When tetragonal BaCd2AgGe in I4mm is calculated with MS2 (remark: doubtful: it includes the strain energy of another functional's geometry), the E_f is -0.33 eV atom⁻¹.
We ran PBEsol on orthorhombic Hf2TiCoV4Ge4 in Amm2 and found that its E_f is -0.44 eV atom⁻¹.